First-principles data

At the HSE level, a (100) slab of MgBa2B2S6 (C2/m, No. 12) (5.0 Å film) shows a specific surface energy of 0.44 J/m2.
At the GGA-PBEsol level, a (101) slab of intermetallic Ba9In4 (I4/m, No. 87) (10.8 Å film) shows a specific surface energy of 0.38 J/m2.
According to HSE, a (010) slab of HgAg2SiS3Se (Cm, No. 8) (7.9 Å film) has a specific surface energy of 0.25 J/m2.
According to vdW-DF2, a (010) slab of intermetallic NbCo6Al5 (Cmmm, No. 65) (18.3 Å film) (remark: doubtful: it includes the strain energy of another functional's geometry) has a specific surface energy of 1.47 J/m2.
At the GGA-PBEsol level, the (110) surface of Ca2AuGa (Fm-3m) (7.6 Å film) shows a specific surface energy of 0.79 J/m2.
At the HSE level, the (110) surface of ScPdCuSn (F-43m) (4.5 Å film) (remark: doubtful: it includes the strain energy of another functional's geometry) shows a specific surface energy of 1.27 J/m2.
According to r2SCAN+D3(BJ)-ATM, the (101) surface of TiPd3Zn2 (P4/mmm) (11.0 Å film) has a specific surface energy of 2.01 J/m2.
At the HSE level, a (100) slab of ordered Ga0.4Al0.6Sb (I-4m2, No. 119) (4.3 Å film) shows a specific surface energy of 0.48 J/m2.
According to GGA-PBEsol, a (101) slab of intermetallic Zr4PdAg (P4/mmm, No. 123) (12.6 Å film) has a specific surface energy of 2.02 J/m2.
According to GGA-PBEsol, a (101) slab of intermetallic Co2CuAl3 (P4/mmm, No. 123) (8.1 Å film) has a specific surface energy of 2.60 J/m2.
According to r²SCAN, a (001) slab of intermetallic MnIr2Ni6 (P-1, No. 2) (10.8 Å film) (remark: not the ground state) has a specific surface energy of 2.47 J/m2.
At the LDA level, a (11-20) slab of potassium copper cobalt hydride (K2CuCoH6) (P-3m1, No. 164) (5.6 Å film) (remark: doubtful: it includes the strain energy of another functional's geometry) shows a specific surface energy of 0.43 J/m2.
At the HSE level, a (110) slab of intermetallic Ba4PtAg2 (C2/m, No. 12) (13.5 Å film) (remark: doubtful: it includes the strain energy of another functional's geometry) shows a specific surface energy of 0.49 J/m2.
According to GGA-PBEsol, a (0001) slab of intermetallic Mg2CoSn (P63/mmc, No. 194) (8.6 Å film) has a specific surface energy of 0.92 J/m2.
At the GGA-PBEsol level, a (11-20) slab of Nb3TiC2As2 (P3m1, No. 156) (8.2 Å film) shows a specific surface energy of 2.59 J/m2.
According to r2SCAN+rVV10, a (100) slab of intermetallic CaPtZnAl2 (I4mm, No. 107) (12.4 Å film) has a specific surface energy of 1.41 J/m2.
According to TM, a (11-20) slab of barium zirconium phosphide (BaZrP2) (R-3m, No. 166) (3.9 Å film) (remark: doubtful: it includes the strain energy of another functional's geometry) has a specific surface energy of 0.73 J/m2.
At the EAM (force field) level, the (001) surface of Pt5PdCu6 (P2/m) (6.5 Å film) shows a specific surface energy of 2.44 J/m2.
At the r2SCAN+SOC level, the (11-20) surface of Nb2CN (P63/mmc) (4.7 Å film) (remark: doubtful: it includes the strain energy of another functional's geometry) shows a specific surface energy of 2.64 J/m2.
According to HSE, the (11-20) surface of CaScPt2Ga2 (P-3m1) (8.7 Å film) (remark: doubtful: it includes the strain energy of another functional's geometry) has a specific surface energy of 1.37 J/m2.
According to PET-OMat-S (machine-learned potential), a (001) slab of intermetallic Nb11W (Immm, No. 71) (4.9 Å film) has a specific surface energy of 2.15 J/m2.
According to HSE, the (110) surface of HfNbIn (I4mm) (7.5 Å film) (remark: doubtful: it includes the strain energy of another functional's geometry) has a specific surface energy of 1.87 J/m2.
At the r²SCAN level, a (110) slab of intermetallic Ti2MoAl (P4/mmm, No. 123) (6.8 Å film) shows a specific surface energy of 2.26 J/m2.
At the HSE level, a (10-11) slab of palladium sulfide (Pd3S2) (R32, No. 155) (4.4 Å film) (remark: doubtful: it includes the strain energy of another functional's geometry) shows a specific surface energy of 0.50 J/m2.